First-principles data

Crystal; System; Theory; Remark; Binding energy (positive if bound) relative to 2 separate atoms of interstitial H 5.3 Å into the amorphous Al2O3 (Fermi level at the CBM of β-Ga2O3) [eV]
O vacancy with added 2 H near the interface of amorphous Al2O3 on β-Ga2O3(-201); distance from interface 1 into the amorphous Al₂O₃: 1.1 Å; HSE06; "one site in one model; includes a wider rearrangement of the stack; not checked against measurements"; -0.27